First-principles data

Q: What does r2SCAN give for triclinic NiSi₃P₂ (P1)?
A: The absorption cross section per unit volume of a small sphere in water from 400 to 700 nm is 6.5 μm²/μm³ and the absorption cross section per unit volume of a small sphere in water from 700 to 1350 nm is 1.8 μm²/μm³.

Task: estimate the r2SCAN result for tetragonal Hf₂RuAu (P4/mmm).
Answer: real part of the dielectric function at 633 nm -2.4 and ε2 at 633 nm 13

Task: estimate the r2SCAN+U result for SnTaV2O8 (Cmmm).
Answer: worst-axis resistivity scaling figure of merit ρ0 × λ 237 ×10⁻¹⁶ Ω m² and current spin polarisation P 100 %

Q: What does r2SCAN give for YAgZn3 (Cmcm)?
A: The Y 4d PDOS per atom integrated over occupied states is 2.5, the EF-referenced center of mass of the occupied Y 4d partial DOS is -1.83 eV, the Ag 4d PDOS per atom integrated over occupied states is 9.8, the EF-referenced center of mass of the occupied Ag 4d partial DOS is -5.25 eV, the Zn 3d PDOS per atom integrated over occupied states is 10 and the EF-referenced center of mass of the occupied Zn 3d partial DOS is -7.39 eV.

Task: estimate the r2SCAN+rVV10 result for monoclinic Ca₃Th₂PuP₆ (C2/m).
Answer: average QTAIM atomic volume of Ca 14.0 Å^3, average QTAIM atomic volume of Th 21.9 Å^3, average QTAIM atomic volume of Pu 20.3 Å^3 and average QTAIM atomic volume of P 32.2 Å^3

Q: What does r2SCAN+U shifted to the HSE06 gap give for rhombohedral AcFe₃(BO₃)₄ (R32)?
A: The static index of refraction (electronic only) is 1.93, the clamped-ion dielectric permittivity ε(∞) is 3.72, the index of refraction at 589 nm is 1.98, the Δn(λ → ∞) is 0.083, the Δn(589 nm) is 0.093 and the constringence is 22.

Q: What does r2SCAN+U+rVV10 give for monoclinic Cs₈Ni₃O₈ (C2/m)?
A: The stiffness matrix element C46 is 0.5 GPa.

Q: What does r2SCAN give for monoclinic AgHgPS₃ (Cc)?
A: The effective mass of holes at 2° to the c-axis is 0.96 m_e, the hole effective mass mh* at 2° from the (100) normal is 2.1 m_e and the mh* (∥ b) is 3.1 m_e.

Task: estimate the r2SCAN result for Cs2K2PuO6 (C2/m).
Answer: mean net atomic charge of Cs from Bader analysis 0.86 e, mean net atomic charge of K from Bader analysis 0.85 e, mean net atomic charge of Pu from Bader analysis 2.78 e and mean net atomic charge of O from Bader analysis -1.03 e

Q: What does r2SCAN+rVV10 give for monoclinic Cs₂PaCl₂F₄ (C2/m)?
A: The net spin moment is 0.11 Bohr magnetons per atom.

Q: What does r2SCAN+rVV10 give for tetragonal Cs₃Ca₂I₂Br₅ (I4/mmm)?
A: The average QTAIM atomic volume of Cs is 40.8 Å^3, the average QTAIM atomic volume of Ca is 13.4 Å^3, the average QTAIM atomic volume of I is 60.7 Å^3 and the average QTAIM atomic volume of Br is 40.6 Å^3.

Task: estimate the r2SCAN result for MgTi4Se8 (C2/m).
Answer: worst-axis resistivity scaling figure of merit ρ0 × λ 241 ×10⁻¹⁶ Ω m² and current spin polarisation P 95 %

Task: estimate the r2SCAN result for Ba3Ni2Zn4 (C2/m).
Answer: R at λ = 450 nm 55 %, R at λ = 550 nm 57 %, R at λ = 633 nm 60 % and R at λ = 650 nm 60 %

Q: What does r2SCAN give for hexagonal Sc₆CuSn₂ (P-62m)?
A: The magnetic moment on the copper atom is 0.05 Bohr magnetons and the magnetic moment on the tin atom is -0.05 Bohr magnetons.

Task: estimate the r2SCAN result for tetragonal Ga₄Sn (I4/mmm).
Answer: Ga 4s partial density of states at the Fermi level per eV per Ga atom 0.083, Ga 4p partial density of states at the Fermi level per eV per Ga atom 0.22, Sn 5s partial density of states at the Fermi level per eV per Sn atom 0.057 and Sn 5p partial density of states at the Fermi level per eV per Sn atom 0.51

Q: What does r2SCAN give for tetragonal Sc₃GaAl₂ (P4/mmm) (remark: metallic, and in good metals electrons carry most of the heat)?
A: The Pugh ratio (K/G) is 1.93, the longitudinal elastic wave velocity (vl) is 6.06 km/s, the transverse wave speed cT is 3.35 km/s, the average sound velocity is 3.74 km/s, the TD is 417 K and the minimum lattice contribution to the thermal conductivity is 1.0 W m-1 K-1.